DFT results

- HgCdSTe (R3m), at 1 GPa: GGA-PBEsol lattice parameter along the a axis 4.329 angstrom, cell parameter along the c axis 21.33 angstrom, density 6.801 g/cm³, average nearest-neighbor distance 2.597 angstrom, shortest S–X distance (X in the first shell) 2.529 angstrom, maximum distance from S to its first-shell neighbors 2.581 angstrom
- Zr$_6$CoZn (Pm-3, no. 200): GGA-PBEsol electronic density of states near the Fermi level (within about 0.2 eV) 1.401 states/eV per atom
- Y$_2$Hf$_2$O$_7$ pyrochlore, +1% uniaxial strain along [001]: r²SCAN calculated E$_{gap}$ 3.91 eV
- KCuVN2 (P-4m2), -2% uniaxial strain along [110]: GGA-PBEsol electronic density of states near the Fermi level (within about 0.2 eV) 0.408 states/eV per atom, spin polarization ratio near the Fermi energy 18.13 %, maximum local spin moment 0.682 μ_B, energy relative to the unstrained structure 4.322 meV per atom, tension-positive uniaxial stress -4.683 GPa
- PdHfO$_3$ (R-3, no. 148), on the lattice of NiHfO3: r²SCAN calculated E$_{gap}$ 0.00 eV
- AsP, 2D sheet, +0.75% biaxial strain in its plane: GGA-PBEsol electron affinity 3.92 eV
- CrO (P4$_2$/mmc, no. 131): SCAN volume per atom 11.5 Å^3/atom
- ScInGa$_2$O$_6$ (R3, no. 146), R3 order with 46% unlike pairs: GGA-PBEsol density 5.983 g/cm³, average nearest-neighbor distance 1.996 angstrom, lattice parameter along the a axis 5.215 angstrom, cell parameter along the c axis 27.94 angstrom
- GaAlSb$_2$ (P3m1, no. 156): GGA-PBEsol volume per atom 29.0 Å^3/atom
- HfZr$_4$V$_2$N$_7$ (Cm, no. 8), +2% biaxial strain in the (001) plane, other dimensions held: GGA-PBEsol average nearest-neighbor distance 2.159 angstrom, shortest Hf–X distance (X in the first shell) 2.165 angstrom, maximum distance from Hf to its first-shell neighbors 2.354 angstrom
- AlBP$_2$ (Cm, no. 8): GGA-PBE volume per atom 17.6 Å^3/atom
- SnSrTi$_2$O$_6$ (P4mm, no. 99): GGA-PBE calculated E$_{gap}$ 1.19 eV
- HfZrO$_4$ (P-4m2, no. 115), at 16 GPa: GGA-PBEsol volume per atom 10.2 Å^3/atom
- vacancy-ordered double perovskite Cs$_2$MoCl$_6$: GGA-PBE K$_0$ 9 GPa
- LiHgB$_2$C$_2$ (P-3m1, no. 164): r2SCAN+rVV10 (remark: doubtful: it includes the strain energy of another functional's geometry) formation energy -0.04 eV/atom
- TaNbN$_2$ (Imm2, no. 44), -2% biaxial strain in the (100) plane: GGA-PBEsol electronic density of states near the Fermi level (within about 0.2 eV) 0.076 states/eV per atom, energy relative to the unstrained structure 21.46 meV per atom, mean in-plane stress (negative in compression) -16.36 GPa
- ZrTaSi$_4$ (Pmma, no. 51): SevenNet-0 (machine-learned potential) formation energy -0.54 eV/atom
- Ga$_2$AlAs$_3$ (Imm2, no. 44), -0.8% biaxial strain in the (001) plane: GGA-PBEsol lattice parameter along the a axis 3.995 angstrom, lattice parameter b 11.98 angstrom, cell parameter along the c axis 5.724 angstrom, density 4.744 g/cm³, average nearest-neighbor distance 2.454 angstrom, shortest Al–X distance (X in the first shell) 2.452 angstrom
- WMo$_3$S$_8$ (Pmm2, no. 25): rev-vdW-DF2 (remark: doubtful: two programs disagree under rev-vdW-DF2) hole effective mass (harmonic mean over directions) 0.763 m₀
- SnWO5 (Pmc21): HSEsol calculated E$_{gap}$ 3.48 eV
- Ga$_5$PAs$_4$ (I-4m2, no. 119): GGA-PBEsol formation energy -0.33 eV/atom
- PbSi$_5$Ge$_6$ (P3m1, no. 156), +1% uniaxial strain along [0001]: GGA-PBE mean strain normal to the load axis -0.246 %
- CdGe$_2$Br$_6$ (P-3m1, no. 164): vdW-DF volume per atom 31.7 Å^3/atom
- VNb$_2$TaO$_8$ (Pm, no. 6): MACE-MPA-0 (machine-learned potential) G$_{Hill}$ 61.58 GPa, Hill Young's modulus E$_H$ 162.6 GPa, VRH Poisson's ratio 0.320, polycrystalline longitudinal elastic wave velocity v$_l$ 6.112 km s⁻¹, v$_t$ (polycrystal) 3.144 km s⁻¹, Debye temperature derived from elastic moduli 456.4 K
- TiN, +1.5% uniaxial strain along [110], other dimensions held: GGA-PBEsol average nearest-neighbor distance 2.103 angstrom, shortest N–X distance (X in the first shell) 2.103 angstrom, maximum distance from N to its first-shell neighbors 2.119 angstrom
- Ag$_3$Cu$_3$Sn$_2$ (Pm, no. 6): GGA-PBEsol volume per atom 16.1 Å^3/atom
- TaMoSeSTe2 (P3m1): LDA (remark: doubtful: it includes the strain energy of another functional's geometry) formation energy -0.55 eV/atom
- ScGaAl2O6 (Cm), on the lattice of LuGaAl2O6: GGA-PBEsol (remark: doubtful) hole effective mass (harmonic mean over directions) 3.574 m₀
- Sb$_4$SeS (Pc, no. 7): GGA-PBEsol formation energy -0.02 eV/atom
- Al$_3$P$_2$As (Pmm2, no. 25), +1.2% shear strain between [001] and [100]: GGA-PBE hole effective mass (harmonic mean over directions) 0.324 m₀, energy relative to the unstrained structure 0.559 meV per atom, stress in shear 0.688 GPa
- Ge$_2$BiGaTe$_5$ (P3m1, no. 156), P3m1 order with 30% unlike pairs: optB86b-vdW electronic density of states near the Fermi level (within about 0.4 eV) 0.342 states/eV per atom
- Co$_2$Ni$_2$GeSi$_3$ (Pm, no. 6), on the lattice of Ir2Ni2GeSi3: GGA-PBE electronic density of states near the Fermi level (within about 0.2 eV) 0.348 states/eV per atom